When interstitial O in MgZnO2 (P3m1) is calculated with r2SCAN with HSE06 band edges (remark: further charges may be stable), the number of unpaired electrons (q = +1) is 1, the number of unpaired electrons (q = 0) is 0.00 and the number of unpaired electrons (q = -2) is 0.00.
We ran r2SCAN with HSE06 band edges on N substituting for O in Y2MoO3(SeO3)3 (P-1) (2i Wyckoff site with reduced coordinates (0.08, 0.6, 0.38)) and found that its number of unpaired electrons (q = +1) is 0.00, its number of unpaired electrons (q = 0) is 1 and its number of unpaired electrons (q = -1) is 0.00.
We ran r2SCAN+rVV10 with HSE06 band edges on Br vacancy in Mg2BrCl3 (R-3m) (remark: further charges may be stable) and found that its number of unpaired electrons (q = +1) is 0.00, its number of unpaired electrons (q = 0) is 1 and its number of unpaired electrons (q = -1) is 0.00.
We ran r2SCAN with HSE06 band edges on La substituting for Ba in BaTi2F10 (C2/c) (remark: further charges may be stable; Its formation energy is below zero at every Fermi level, so either the crystal takes up this defect in bulk, or a competing phase that would limit it isn't listed) and found that its number of unpaired electrons (q = +1) is 0.00 and its number of unpaired electrons (q = 0) is 1.
We ran r2SCAN with HSE06 band edges on Al substituting for Mg in Cu2MgSiTeSe3 (Cm) and found that its number of unpaired electrons (q = +1) is 0.00 and its number of unpaired electrons (q = 0) is 1.
We ran r2SCAN with HSE06 band edges on a vacancy on the O sublattice in palladium selenate (PdSeO4) (C2/c) (frac. coords [0.18, 0.08, 0.78], Wyckoff symbol 8f) (remark: further charges may be stable) and found that its number of unpaired electrons (q = 0) is 0.00 and its number of unpaired electrons (q = -1) is 1.
When a native Se interstitial in KCu2NbSe4 (Ama2) is calculated with r2SCAN+rVV10 with HSE06 band edges, the number of unpaired electrons (q = 0) is 0.00, the number of unpaired electrons (q = -1) is 1 and the number of unpaired electrons (q = -2) is 0.00.
When Ge substituting for As in lanthanum diarsenide (LaAs2) (P21/c) (4e site (0.28, 0.62, 0.45)) is calculated with r2SCAN+rVV10 with HSE06 band edges, the number of unpaired electrons (q = 0) is 1 and the number of unpaired electrons (q = -1) is 0.00.
When substitutional Br in diamond (carbon) is calculated with r2SCAN with HSE06 band edges, the number of unpaired electrons (q = +3) is 0.00, the number of unpaired electrons (q = +2) is 1, the number of unpaired electrons (q = +1) is 0.00, the number of unpaired electrons (q = 0) is 1 and the number of unpaired electrons (q = -1) is 2.
When a native Ga interstitial in perovskite YGaO3 is calculated with r2SCAN with HSE06 band edges (remark: further charges may be stable), the number of unpaired electrons (q = +3) is 0.00, the number of unpaired electrons (q = +2) is 1 and the number of unpaired electrons (q = +1) is 0.00.
When Ca vacancy in CaSnO3 (R-3) is calculated with r2SCAN with HSE06 band edges, the number of unpaired electrons (q = +2) is 2, the number of unpaired electrons (q = +1) is 1, the number of unpaired electrons (q = 0) is 0.00, the number of unpaired electrons (q = -1) is 1 and the number of unpaired electrons (q = -2) is 0.00.
When interstitial I in ScI3 (R-3) is calculated with r2SCAN+rVV10 with HSE06 band edges, the number of unpaired electrons (q = +1) is 0.00, the number of unpaired electrons (q = 0) is 1 and the number of unpaired electrons (q = -1) is 0.00.
We ran r2SCAN with HSE06 band edges on a vacancy on the N sublattice in Ca3BN3 (P4/mmm) (1c lattice site at (0.5, 0.5, 0) in reduced coordinates) (remark: further charges may be stable) and found that its number of unpaired electrons (q = +2) is 1 and its number of unpaired electrons (q = +1) is 0.00.
When a vacancy on the Cd sublattice in defect chalcopyrite CdAl2Te4 is calculated with r2SCAN+rVV10 with HSE06 band edges, the number of unpaired electrons (q = -1) is 1 and the number of unpaired electrons (q = -2) is 0.00.
When a native O interstitial in Zn2BeO3 (Imm2) is calculated with r2SCAN with HSE06 band edges, the number of unpaired electrons (q = +1) is 1, the number of unpaired electrons (q = 0) is 0.00, the number of unpaired electrons (q = -1) is 1 and the number of unpaired electrons (q = -2) is 0.00.
We ran r2SCAN with HSE06 band edges on N substituting for S in ZnBe2S3 (Fdd2) (Wyckoff 16b, (x, y, z) = (0.02, 0.42, 0.62)) and found that its number of unpaired electrons (q = +1) is 0.00, its number of unpaired electrons (q = 0) is 1 and its number of unpaired electrons (q = -1) is 0.00.
We ran r2SCAN with HSE06 band edges on S substituting for F in barium zinc fluoride (BaZnF4) (Cmc21) (4a (0, 0.08, 0.55)) (remark: further charges may be stable) and found that its number of unpaired electrons (q = +3) is 0.00, its number of unpaired electrons (q = +1) is 0.00, its number of unpaired electrons (q = 0) is 1 and its number of unpaired electrons (q = -1) is 0.00.
When Mg on Ga's site in La2GaN3 (C2/c) is calculated with r2SCAN with HSE06 band edges (remark: further charges may be stable), the number of unpaired electrons (q = 0) is 1 and the number of unpaired electrons (q = -1) is 0.00.
When O substituting for P in In4AsP3 (Amm2) (Wyckoff position 4d (0, 0.25, 0.62)) is calculated with r2SCAN+rVV10 with HSE06 band edges, the number of unpaired electrons (q = +1) is 0.00 and the number of unpaired electrons (q = 0) is 1.
When a vacancy on the Cd sublattice in CdPtGeO5 (C2/c) is calculated with r2SCAN with HSE06 band edges (remark: further charges may be stable), the number of unpaired electrons (q = -1) is 1 and the number of unpaired electrons (q = -2) is 0.00.
When Cl substituting for O in Fr3Lu(PO4)2 (P-3m1) (Wyckoff 2d, x = 1/3, y = 2/3, z = 0.87) is calculated with r2SCAN with HSE06 band edges, the number of unpaired electrons (q = +1) is 0.00, the number of unpaired electrons (q = 0) is 1 and the number of unpaired electrons (q = -1) is 0.00.
We ran r2SCAN with HSE06 band edges on In substituting for Cd in CdSnF6 (R-3) (remark: further charges may be stable) and found that its number of unpaired electrons (q = +1) is 0.00 and its number of unpaired electrons (q = 0) is 1.
We ran r2SCAN with HSE06 band edges on a native Zn interstitial in zinc aluminate spinel (remark: further charges may be stable) and found that its number of unpaired electrons (q = +2) is 0.00 and its number of unpaired electrons (q = +1) is 1.
We ran r2SCAN with HSE06 band edges on a Ge-on-Zn antisite defect in CdZnGe2P4 (I-4) and found that its number of unpaired electrons (q = +2) is 0.00, its number of unpaired electrons (q = +1) is 1 and its number of unpaired electrons (q = 0) is 0.00.